First-principles data

Q: What does r²SCAN+rVV10 give for the removal of one surface atom as GeCl(g) on Ge(100)-(2×1) passivated with one H per dimer atom, in which 1.6 H/nm² have been swapped for Cl (lateral cell area of 1.28 nm²) (remark: not checked against measurements; an upper bound)?
A: The removal energy (at the easiest site found, with any ligands taken from the surface) is 5.12 eV.

Q: What does r²SCAN+rVV10 give for the removal of one surface atom as SiCl(g) on initially bare Si0.5Ge0.5(100)-p(2×2) with buckled dimers after adsorption of 6.5 Cl per nm² (lateral cell area of 1.23 nm²) (remark: not checked against measurements; an upper bound; one random arrangement of the alloy)?
A: The removal energy (at the easiest site found, with any ligands taken from the surface) is 5.52 eV.

Task: estimate the rev-vdW-DF2//r²SCAN+rVV10 result for the removal of one surface atom as H2O(g) on surface obtained by adsorbing 15.1 HCl per nm² on bare a-HfO2 (lateral cell area of 1.20 nm²) (remark: not checked against measurements; a rebuilt layer, which a real surface needn't reach; an upper bound; one patch of a glass that a learned potential made).
Answer: removal energy (at the easiest site found, with any ligands taken from the surface) 1.34 eV

Task: estimate the r²SCAN+rVV10 result for the removal of one surface atom as IrO3(g) on initially unpassivated iridium (111) surface with oxygen adsorbed to an areal density of 5.2 atoms/nm² (lateral cell area of 0.76 nm²) (remark: not checked against measurements; an upper bound).
Answer: removal energy (at the easiest site found, with any ligands taken from the surface) 7.19 eV

Task: estimate the HSE06//r²SCAN+rVV10 result for the removal of one surface atom as GaH2(g) on GaAs(110) surface carrying 13.3 adsorbed hydrogen atoms per nm², with no adsorbates beforehand (lateral cell area of 1.35 nm²) (remark: not checked against measurements; a rebuilt layer, which a real surface needn't reach; an upper bound).
Answer: removal energy (at the easiest site found, with any ligands taken from the surface) 3.87 eV

Task: estimate the rev-vdW-DF2//r²SCAN+rVV10 result for the removal of one surface atom as NH3(g) on ZrN(100) surface carrying 4.8 adsorbed hydrogen atoms per nm², with no adsorbates beforehand (lateral cell area of 0.84 nm²) (remark: not checked against measurements; a rebuilt layer, which a real surface needn't reach; an upper bound).
Answer: removal energy (at the easiest site found, with any ligands taken from the surface) 2.78 eV